Calculated properties

When a neutral O vacancy defect (Va_O) (next to 1 Hf, 1 Ti and 1 V) in hafnium titanium vanadium oxide (HfTi₂VO₈) (space group Cmmm, orthorhombic) (supercell of 24 atoms) is calculated with r²SCAN (remark: doubtful), the spin polarization near EF is 81.23 %.